DFT results

Formula & Symmetry & Theory & Remark & Result \\
\hline
Cs$_2$Hg$_3$Te$_4$ & Ibam & r2SCAN+rVV10 & - & calculated density 6.67 g cm⁻³; decomposition energy (negative if stable) -15 meV atom⁻¹; energy of cohesion 2.16 eV/atom \\
CsLaCe2Br10 & I4/mmm & r2SCAN+U & the magnetic order is undecided & highest magnetic moment on any atom 1.00 Bohr magnetons; μ_0M_s 0.05 T; lowest energy among non-FM spin configurations, referenced to FM 0.0 meV per magnetic atom \\
CeCoSi & Pnma & r2SCAN meta-GGA & - & calculated density 7.46 g cm⁻³; energy of cohesion 5.07 eV/atom; DOS(E$_F$) 0.605 per eV per atom \\
rock-salt ThN & Fm-3m & r2SCAN meta-GGA & - & computed energy gap 0.0 eV \\